DFT results

Crystal, Space group, Case, Functional, Remark, Result
rhombohedral Li5Sn2, "R-3m, no. 166", r2SCAN-optimized geometry, r²SCAN + spin-orbit coupling, -, ballistic conductance per unit area across the (0001) plane 0.286 ×10¹⁵ S/m²; ballistic conductance per unit area across the (10-10) plane 0.311 ×10¹⁵ S/m²; ballistic conductance per unit area across the (11-20) plane 0.305 ×10¹⁵ S/m²; ballistic conductance per unit area across the (10-11) plane 0.313 ×10¹⁵ S/m²
single Al atom on unsupported 1H-phase WS2 monolayer with one W atom removed, -, -, r²SCAN+rVV10, "not checked against measurements; the atom falls into the opening, which then holds it; leaving the opening costs more", through-sheet diffusion barrier from where the atom lands 0.00 eV